r2SCAN+rVV10//rev-vdW-DF2 gives Si2Cl6 adsorbed on Si-terminated C49-TiSi2(021) (axes a < c < b) (remark: the same calculation in rev-vdW-DF2 missed its lab check on binding energies) a harmonic Gibbs free energy of adsorption at 10 Pa and 200 °C of 0.83 eV, a harmonic Gibbs free energy of adsorption at 10 Pa and 300 °C of 1.09 eV and a harmonic Gibbs free energy of adsorption at 10 Pa and 400 °C of 1.34 eV.
RPBE//rev-vdW-DF2 predicts that C₂H₅(ads) → C₂H₄(ads) + H(ads) on the Ru(101̄5) surface has an activation barrier relative to the adsorbed reactant of 0.12 eV.